Ca<sub>4</sub>InO<sub>5</sub> in No. 87 by r2SCAN+rVV10 => E<sub>f</sub> -2.8 eV atom⁻¹
Tl<sub>6</sub>Si<sub>2</sub>O<sub>7</sub> in No. 147 by r2SCAN with the gap of HSE06, with independent particles => film k at 365 nm 0.07, film refractive index at 365 nm 2.65
Lu<sub>2</sub>(CN<sub>2</sub>)<sub>3</sub> in No. 167 by Slack's formula on r2SCAN's elastic constants => lattice thermal conductivity at 300 K from the Slack model 0.727 W/(m·K)
Ta2MnB2 in P4/mbm by r²SCAN => V/N 11 Å³/atom
Ag<sub>2</sub>CrF<sub>8</sub> in No. 2 by HSE06 (remark: relaxed again to an a axis 16% longer than its try's) => integrated molar absorption coefficient of the strongest IR line at the HSE06 level 1036 km/mol per formula unit, volume-normalized sum of all IR mode intensities calculated with HSE06 23.85 km/mol per Å³, HSE06 intensity of the strongest IR band as a share of the total IR intensity 25 %, highest Γ-point phonon frequency without LO–TO splitting (HSE06) 630 cm⁻¹
Cu<sub>8</sub>GeS<sub>6</sub> in No. 33 by MPB, on r2SCAN with the gap of HSE06 => minimum pitch between two waveguides at 1550 nm 1270 nm
Y<sub>2</sub>ScN<sub>3</sub> in No. 12 by B3LYP (remark: without LO-TO splitting) => highest optical phonon frequency at Γ 602 cm⁻¹
Ga<sub>2</sub>GeSe in No. 122 by HSE06 with spin-orbit coupling where it matters, at 300 K => conduction-band DOS effective mass from HSE06 0.07 m_0
Mg<sub>2</sub>Sn<sub>2</sub>As<sub>3</sub>P in No. 5 by r²SCAN => κ<sub>ph</sub>,a (300 K, r2SCAN BTE) 13.43 W/(m·K), b-axis lattice thermal conductivity at 300 K from the Boltzmann transport equation with r2SCAN 12.19 W/(m·K), κ<sub>ph</sub> ∥ c (300 K, BTE, r2SCAN) 12.01 W/(m·K), phonon MFP at 50% of cumulative κ<sub>L</sub> at 300 K from the Boltzmann transport equation with r2SCAN 217.3 nm, average LTC at 300 K excluding isotope scattering, from r2SCAN Boltzmann transport calculations 13.07 W/(m·K), relative weight of four-phonon processes in the scattering of heat-conducting phonons at 300 K (r2SCAN Boltzmann transport) 9.0 %
BaHfSi3O9 in P-6c2 by Boltzmann equation in r2SCAN => fractional contribution of intermode tunnelling to κ<sub>ph</sub> at T = 300 K from the phonon Boltzmann equation in r2SCAN 10.52 %, r2SCAN Boltzmann-transport lattice thermal conductivity anisotropy (highest/lowest direction) at 300 K 1.57, lattice contribution to the thermal conductivity along the least conducting axis at 300 K, calculated by solving the BTE with the r²SCAN functional 2.36 W/(m·K), mean phonon Γ/ω at 300 K (r2SCAN BTE) 1.78 %, orientationally averaged κ<sub>lat</sub> at 300 K from r2SCAN 2.81 W/(m·K)
LaIrP in No. 109 by r²SCAN => E<sub>f</sub> -1.3 eV atom⁻¹
ScNbSb in No. 139 by r2SCAN, harmonic => min ω<sub>opt</sub>(Γ) (r2SCAN, < 0 if imaginary) 99 cm⁻¹, r2SCAN maximum zone-center phonon frequency without the nonanalytic correction 250 cm⁻¹, lowest phonon frequency at cell-doubling wave vectors from r2SCAN (negative values denote imaginary modes) -24 cm⁻¹, softest unstable phonon frequency calculated with the r2SCAN functional (negative, or 0 if there is none) -24 cm⁻¹, phonon cutoff frequency from r2SCAN 250 cm⁻¹